DFT (LDA) gives a Bi-on-Mn substitution (BiMn) in Cd1 Mn1 O2 [R3̄m] (1-in-7 replacement) (remark: not the ground state) a density of states N(E) averaged over approximately E_F ± 0.4 eV of 0.109 states/eV per atom, a near-E_F spin polarization of -10.80 %, a net spin magnetization integrated over the cell of 29.73 μ_B and a largest atomic spin magnetic moment of 4.690 μ_B.
SCAN gives a N-on-C substitution (NC) in C2 Ta1 Ti1 [R3̄m] (1-in-14 replacement) a density of states N(E) averaged over approximately E_F ± 0.4 eV of 0.292 states/eV per atom.
RPBE predicts that Fe2Co3Pt3 [P-4m2] has a density of states N(E) averaged over approximately E_F ± 0.4 eV of 0.874 states/eV per atom, a near-E_F spin polarization of -41.80 % and a largest atomic spin magnetic moment of 2.953 μ_B.
optB86b-vdW predicts that a neutral vacancy on the Mo sublattice (VMo) in Mo2 N5 Ta1 W2 [P6̄m2] (40-atom supercell) has a density of states N(E) averaged over approximately E_F ± 0.4 eV of 0.444 states/eV per atom.